According to DFT-r2SCAN, NdInVN<sub>3</sub> (P4/nmm, no. 129) has a theoretical density of 6.86 g/cm^3.
At the r2SCAN+rVV10 level, GaGe<sub>3</sub>Sb (Imma, no. 74) shows a theoretical density of 5.42 g/cm^3, a signed distance to the hull of all other phases (positive above) of 89 meV/atom, a cohesive energy per atom of 3.60 eV per atom and a density of states at the Fermi level of 0.07 per eV per atom.
At the DFT-r2SCAN level, Sr<sub>3</sub>Al<sub>5</sub>P (Pmmn, no. 59) shows a theoretical density of 3.17 g/cm^3, a signed distance to the hull of all other phases (positive above) of 96 meV/atom, a cohesive energy per atom of 3.42 eV per atom and a density of states at the Fermi level of 0.38 per eV per atom.
According to DFT-r2SCAN, SrBiNbO<sub>5</sub> (P4/mmm, no. 123) has a theoretical density of 6.07 g/cm^3, a signed distance to the hull of all other phases (positive above) of 148 meV/atom and a cohesive energy per atom of 5.54 eV per atom.